r2SCAN+D3(BJ)-ATM+SOC run on (1 0 0) HfNbPd surface in P4/nmm, film 8.5 angstroms in thickness finished: surface energy γ = 2.51 J m-2
r2SCAN run on YNiGa in Pnma finished: cell volume per atom = 17.8 Å³/atom
HSE06 run on Ca4Au5In in P4/mmm, neutral In vacancy, periodic cell with 40 atoms finished: density of states N(E) averaged over approximately EF ± 0.4 eV = 0.462 states/eV per atom
PBEsol run on Ta5Sb4 in I4/m, (001) surface, 5.3 Å film finished: E_vac − EF = 4.47 eV
PET-OMat-S (machine-learned potential) run on AuAg2In in P-3m1, (10-10) surface, 13.1 Å film finished: surface energy γ = 0.36 J m-2
HSE06+D3(BJ) run on Ti2Pt3S5Se5 in P1, Sc substituting for Ti (next to 3 S and 3 Se), 1 in 4 (remark: doubtful: it includes the strain energy of another functional's geometry) finished: substitution energy = -0.67 eV
LDA run on (1 1 0) Pb6S5Te surface in P2/m, film 3.7 angstroms in thickness finished: theoretical E_gap = 0.30 eV
vdW-DF3-opt2 run on ordered In0.125Ga0.875Sb in Fmm2 finished: ΔHf = -0.12 eV per atom